When Cu3Te8 (R-3, rhombohedral) is calculated with r2SCAN+rVV10, the first-neighbor distance r(Cu–Te) is 2.63 Å and the Te–Te nearest-neighbor distance is 2.73 Å.
When MoMnCo21B6 (F-43m, cubic) is calculated with r2SCAN meta-GGA, the first-neighbor distance r(Co–B) is 2.05 Å, the Co–Co nearest-neighbor distance is 2.32 Å, the first-neighbor distance r(Mo–Co) is 2.36 Å and the first-neighbor distance r(Mn–Co) is 2.40 Å.
When C12H16ClN3O2S (P-1, triclinic) is calculated with r2SCAN+rVV10, the first-neighbor distance r(H–O) is 0.97 Å, the first-neighbor distance r(H–N) is 1.02 Å, the first-neighbor distance r(C–H) is 1.08 Å, the first-neighbor distance r(C–O) is 1.23 Å, the first-neighbor distance r(C–N) is 1.31 Å and the C–C nearest-neighbor distance is 1.38 Å.
When Li4HfS4 (C2/m, monoclinic) is calculated with r2SCAN meta-GGA, the first-neighbor distance r(Li–S) is 2.40 Å and the first-neighbor distance r(Hf–S) is 2.54 Å.
When Mg3Ru2IrSn3 (P-62m, hexagonal) is calculated with r2SCAN meta-GGA, the first-neighbor distance r(Mg–Ir) is 2.62 Å, the first-neighbor distance r(Mg–Ru) is 2.73 Å and the first-neighbor distance r(Ir–Sn) is 2.83 Å.
We ran r2SCAN meta-GGA on Zr2TiAgN (P4/mmm, tetragonal) and found that its first-neighbor distance r(Ti–N) is 2.05 Å, its first-neighbor distance r(Zr–N) is 2.25 Å and its first-neighbor distance r(Zr–Ag) is 3.04 Å.
We ran r2SCAN meta-GGA on cubic double perovskite Ba2LuOsO6 and found that its first-neighbor distance r(Os–O) is 1.97 Å, its first-neighbor distance r(Lu–O) is 2.18 Å and its first-neighbor distance r(Ba–O) is 2.94 Å.
We ran r2SCAN meta-GGA on La2ScGe2 (Immm, orthorhombic) and found that its first-neighbor distance r(Sc–Ge) is 2.79 Å and its first-neighbor distance r(La–Ge) is 3.24 Å.
We ran r2SCAN meta-GGA on LaNiPdAl (P63mc) and found that its first-neighbor distance r(Ni–Al) is 2.52 Å, its first-neighbor distance r(Pd–Al) is 2.56 Å and its first-neighbor distance r(La–Ni) is 2.98 Å.
When Zr2Sb (P-62m, hexagonal) is calculated with r2SCAN meta-GGA, the first-neighbor distance r(Zr–Sb) is 2.82 Å.
When VS2F5 (P1, triclinic) is calculated with r2SCAN+U+rVV10, the first-neighbor distance r(V–F) is 1.74 Å, the first-neighbor distance r(S–F) is 1.81 Å and the S–S nearest-neighbor distance is 1.86 Å.
We ran r2SCAN meta-GGA on MgMnRh2 (P4/mmm, tetragonal) and found that its first-neighbor distance r(Mn–Rh) is 2.61 Å and its first-neighbor distance r(Mg–Rh) is 2.68 Å.
We ran r2SCAN meta-GGA on KBi3O4Cl2 (Amm2, orthorhombic) and found that its first-neighbor distance r(Bi–O) is 2.20 Å, its first-neighbor distance r(K–O) is 2.68 Å and its first-neighbor distance r(K–Cl) is 3.18 Å.
When LiHgSeI (Pmma) is calculated with r2SCAN+rVV10, the first-neighbor distance r(Hg–Se) is 2.49 Å, the first-neighbor distance r(Li–Se) is 2.59 Å and the first-neighbor distance r(Li–I) is 2.72 Å.
We ran r2SCAN meta-GGA on ZrIr2Zn (Fm-3m) and found that its first-neighbor distance r(Ir–Zn) is 2.73 Å and its first-neighbor distance r(Zr–Ir) is 2.73 Å.
We ran r2SCAN meta-GGA on CrCoIr3 (P-1, triclinic) and found that its Co–Co nearest-neighbor distance is 2.55 Å and its first-neighbor distance r(Cr–Ir) is 2.60 Å.